Simulation summary

Ga2InHg3Te3I3 (space group P31m) was studied in SCAN+rVV10, where its mixing enthalpy with respect to P3m1 HgGaTeI and P3m1 HgInTeI equals 0.380 meV atom⁻¹.